Q: What does GGA-PBEsol give for Na6AsPS8 [P-4] (remark: doubtful: the cell and its end members may not have kept one structure)?
A: The mixing enthalpy with respect to P-421c Na3PS4 and P-421c Na3AsS4 is 0.618 meV/atom.